A V<sub>Rb</sub><sup>0</sup> center (next to 4 Au and 2 I) in AuRb<sub>3</sub>I<sub>2</sub> (space group I4/mmm, no. 139) (simulation box of 30 atoms) was studied in hybrid DFT (HSE06), where its theoretical largest E<sub>g</sub> near the Fermi energy equals 2.070 eV, its theoretical energy gap between occupied and unoccupied states equals 0.000 eV, its total magnetization of the cell equals 1 Bohr magnetons and its maximum atom-resolved spin moment equals 0.078 Bohr magnetons. Co<sub>6</sub>Ti<sub>7</sub> (space group R-3m, no. 166) was studied in MACE-MPA-0 (machine-learned potential) (remark: without LO-TO splitting), where its highest Γ-point phonon frequency equals 289 1/cm. Within BEEF-vdW, the (110) facet of Ba<sub>4</sub>SbS<sub>2</sub> (space group Cmcm, no. 63) (8.9 Å thick film) (remark: doubtful: it includes the strain energy of another functional's geometry) is found to have a surface energy γ of 0.5 J/m². Within WC, NbCa<sub>5</sub>O<sub>6</sub> (space group C2/m, no. 12) is found to have a D(E) averaged from about 0.4 eV below to about 0.4 eV above E<sub>F</sub> of 0.493 states/eV per atom. Within hybrid DFT (HSE06), a Ru<sub>Si</sub> center in ilmenite-type MgSiO<sub>3</sub> (1 out of 14) (remark: doubtful: it includes the strain energy of another functional's geometry) is found to have a ΔE<sub>sub</sub> of 6.1 eV. Within DFT (PBEsol), a Ti<sub>Pt</sub><sup>0</sup> center (next to 2 Pt, 8 Si and 4 W) in Pt<sub>2</sub>WTiSi<sub>4</sub> (space group P4/mmm, no. 123) (32-atom cell, chemical potentials of the pure elements) is found to have a defect formation energy of 0.9 eV. Within HISS, the (11-20) surface of Sr2CN2F2 (space group P-3m1) (10.0 Å film) is found to have a theoretical minimum vertical band gap of 4.198 eV. Within PET-OMat-S (machine-learned potential), a V<sub>Al</sub><sup>0</sup> center in AlBa<sub>2</sub> (space group I4/mmm, no. 139) (Al-rich limit, 27-atom supercell) is found to have a defect formation energy of 0.5 eV. Within hybrid DFT (HSE06), the (11-20) facet of IrF<sub>3</sub> (space group R-3c, no. 167) (9.9 Å thick film) is found to have a mean nearest-neighbor separation of 1.963 Å, an extent of the slab's atomic coordinates along the surface normal of 9.938 Å and a closest atom–atom distance of 1.887 Å. The (010) facet of AuCaSr<sub>2</sub> (space group Pnma, no. 62) (20.6 Å thick film) was studied in DFT (r2SCAN), where its surface energy γ equals 0.5 J/m². An Al<sub>Sn</sub> center (site 2 of 2) in SnF<sub>3</sub> (space group Fm-3m, no. 225) (1 out of 8) was studied in DFT (LDA) (remark: doubtful: it includes the strain energy of another functional's geometry), where its ΔE<sub>sub</sub> equals -3.4 eV. A Re<sub>Mn</sub> center in Al<sub>2</sub>MnV (space group P4/mmm, no. 123) (1 out of 8) was studied in BLYP, where its D(E) averaged from about 0.4 eV below to about 0.4 eV above E<sub>F</sub> equals 0.710 states/eV per atom, its spin polarization P close to the Fermi level equals -2.67 %, its total magnetization of the cell equals 18.11 Bohr magnetons and its maximum atom-resolved spin moment equals 2.510 Bohr magnetons.